GaAlB2N4 (R3m), +1% biaxial strain in the (0001) plane by PET-OMAD-S (machine-learned potential) -> energy relative to the unstrained cell 2.830 meV/atom, mean in-plane stress, positive in tension 5.334 GPa
AlNb (Cm) by DFT-PBEsol -> resistivity at 300 K 115 μΩ cm
TiSi2-type TiGe₂, +0.5% (001) biaxial strain by DFT-PBEsol -> density of states within about 0.2 eV of the Fermi level 0.358 states/eV per atom, energy relative to the unstrained cell 0.535 meV/atom, mean in-plane stress, positive in tension 1.169 GPa
ZnCd₄Se₂Te₃ (Imm2) by r²SCAN0 -> theoretical smallest direct gap 2.314 eV
ZnRu₂V (Fm3̄m), pressure: 10 GPa by DFT-r2SCAN -> volume 13 Å³ per atom
Al₅W (R32), under uniaxial strain of +3.6% in the [11̄00] direction by HISS -> theoretical band gap 0.0 eV
Ga₂In₂SSe₃ (Pm), (001) in-plane biaxial strain of -3%, no out-of-plane cell relaxation by PET-OMat-S+D3(BJ) (machine-learned potential) -> lowest optical phonon at the zone centre (negative if imaginary) 45.56 cm⁻¹
Te4Sb3AsI4 (Cm) by DFT (LDA) -> theoretical band gap 0.8 eV
Ni₂PdPtSi₂ (P4mm), under uniaxial strain of +1.6% in the [001] direction by DFT-HSE06 -> theoretical band gap 0.0 eV
InGa7Sb8 (R3m) by PET-OMat-S+D3(BJ) (machine-learned potential) -> shear modulus (Hill average) 26.93 GPa, Young's modulus (Hill average) 67.90 GPa, elastic constant C11 87.09 GPa, elastic constant C12 29.29 GPa, elastic constant C13 24.12 GPa, elastic constant C33 96.28 GPa
Au₄Mg₂Se₃S₅ (P1) by DFT-PBEsol -> transverse speed of sound in a polycrystal 1.890 km/s, elastic Debye temperature 232.6 K
Al4NAs2Bi (I-4) by DFT-PBEsol -> density of states within about 0.2 eV of the Fermi level 0.131 states/eV per atom, shear modulus (Hill average) 37.69 GPa, Young's modulus (Hill average) 97.67 GPa, elastic constant C11 116.7 GPa, elastic constant C12 61.15 GPa, elastic constant C13 63.94 GPa